DFT results

magnesium oxide (MgO), defect pair of a Ga-on-Mg substitution and a H interstitial defect, charge -2, C3v symmetry
functional: HSE06 at r²SCAN's lattice
defect bond length d_H-Ga from a single-k-point calculation in the 78-site supercell: 1.700 Å